Crystal  System  Theory  Remark  Result
α-quartz silicon(IV) oxide  complex of a fluorine-for-oxygen substitution and a vacancy on the oxygen sublattice, net charge +1 e  r2SCAN  -  Bader charge of O (one atom 2.9 Å from the defect's centre) -1.61 e; Bader charge of O (one atom 3.1 Å from the defect's centre) -1.62 e; Bader charge of O (one atom 3.2 Å from the defect's centre) -1.60 e; Bader charge of O (one atom 3.4 Å from the defect's centre) -1.60 e; Bader charge of O (one atom 3.6 Å from the defect's centre) -1.62 e; Bader charge of Si (one atom 3.6 Å from the defect's centre) 3.24 e
H2 adsorbed on Si(100)-(2×1), with one F on each dimer atom  coverage 0.85 per nm², intact  HSE06-D3//r2SCAN+rVV10  not checked against measurements  adsorption energy (negative if bound) -0.09 eV
amorphous InGaZnO4 with 6.9×10¹⁴ OH/cm²  reaction O-Ta(NMe2)4* + H2O → O-Ta(NMe2)3(OH)* + HNMe2 (co-reactant's ligand exchange; following O-H* + Ta(NMe2)5 → O-Ta(NMe2)4* + HNMe2; the grafted Ta is bonded to two O of the surface), 1.16 nm² supercell  r2SCAN+rVV10  not checked against measurements; one patch of a glass that a learned potential made  adsorption energy before reaction (negative if bound) -0.91 eV; reaction energy (from the separated reactants to the separated products) -0.68 eV; reaction energy (from the separated reactants to the adsorbed products, before desorption) -0.93 eV; desorption energy of the gaseous product 0.25 eV
[Cd(OH)2(H2O)3] dissolved in water  five-coordinate, distorted square pyramid, S = 0  ωB97M-V/SMD//B3LYP-D4 with no outer waters  -  Wiberg bond order from Cd to hydroxide 0.27; lowest Wiberg bond order from Cd to water 0.06; highest Wiberg bond order from Cd to water 0.07
Ti(CH2) adsorbed on the (110) facet of Al3Ti with Al as the terminating layer  -  rev-vdW-DF2  this method missed its lab check; the program warned about an electronic state  formation energy (against Ti(s), CH4(g) and H2(g)) 1.02 eV
CH3CH2I(ads) → CH2CH2I(ads) + H(ads) on Ru(0001) at a CH3 precoverage of 5.9 nm⁻²  supercell area of 1.02 nm²  harmonic transition-state theory on r2SCAN+rVV10//rev-vdW-DF2  the same calculation in rev-vdW-DF2 missed its lab check on clean surfaces' barriers; any barrier to entering the layer is left out; the saddle is mainly another motion than the bond's breaking; further bonds break past the saddle  log10 of the reaction probability per collision from the gas (300 °C, if the layer doesn't block it) 0.0
ZnO (wurtzite), Si content 4.17% of cation sites, compensating cation vacancies 4.17% of cation sites  zero external stress, random alloy modelled by one Zn44Si2O48 SQS  r2SCAN+rVV10  -  density 5.528 g/cm³; effective polar phonon frequency (perpendicular to c) 392 cm-1; effective polar phonon frequency (along c) 365 cm-1
single Cu adatom at an A step (with a square microfacet) of Co(0001)  -  r2SCAN+rVV10  -  energy at the step's foot relative to the terrace -0.560 eV
bare tetragonal SrTiO3(001), TiO2-ended  etch step Cl2(g) → Cl (on 1 O and 1 Ti) + Cl (on 1 Ti) (Cl2 breaking its Cl-Cl bond), 1.21 nm² cell  transition-state theory on RPBE//r2SCAN+rVV10  not checked against measurements; a lower path may exist  log10 of the rate of crossing the barrier in s⁻¹ (from the gas at 1 Torr, per free site, 25 °C) -6.2; log10 of the rate of crossing the barrier in s⁻¹ (from the gas at 1 Torr, per free site, 250 °C) -2.8; log10 of the rate of crossing the barrier in s⁻¹ (from the gas at 1 Torr, per free site, 600 °C) -0.8; log10 of the rate constant of crossing the barrier in s⁻¹ (from the adsorbed state, 25 °C) 3.0
Sr-substituted polar orthorhombic ZrO2 with Sr on 3.12% of cation sites and 1.56% of the O sites vacant to compensate it  on a (001) polar-phase template at -3% epitaxial strain, in its own energetically favored orientation, one Zr31SrO63 quasirandom configuration  LDA  not checked against measurements  energy relative to the polar Pca21 film -61.0 meV per formula unit
In-Ga-O in the amorphous phase (In:Ga at. ratio 2:1)  Ga atom (bonded to 5 O at 1.86 to 2.30 Å), quenched structure 1, no defects  r2SCAN with semicore states  such values missed their lab check; a learned potential made the glass  quadrupole coupling C_Q of ⁷¹Ga -24.2 MHz
clean molybdenum (110) versus OH-terminated amorphous TiO2 (4.1 OH/nm²)  initial uptake of MoO2Cl2 after the inhibitor 3-hexyne (100 Pa; a full layer wherever it stays), p_precursor = 10 Pa  transition-state theory on r2SCAN+rVV10 (no better than guessing on published processes)  this method missed its lab check on sticking probabilities; first steps on ideal surfaces, not a film's selectivity; one patch of a glass that a learned potential made; this approach missed its lab check on selectivity; uptake on Mo(110) is rough; uptake on TiO2 is rough  log10 of the uptake rate on Mo(110) over that on TiO2 (250 °C) -3.2; log10 of the uptake rate on Mo(110) over that on TiO2 (400 °C) -3.5; log10 of the uptake rate on Mo(110) over that on TiO2 (550 °C) -3.6